{"formula": "PdAl2", "sg": "Fm-3m", "case": "(111) surface, 17.2 Å film", "xc": "DFT (PBE)", "density of electronic states g(E) within roughly 0.2 eV on either side of the Fermi level [states/eV per atom]": 0.393}
{"formula": "Al3BiAsSb", "sg": "P3m1, no. 156", "case": "(11-20) surface, 8.6 Å film", "xc": "HSE06 hybrid DFT", "calculated bandgap energy [eV]": 1.32}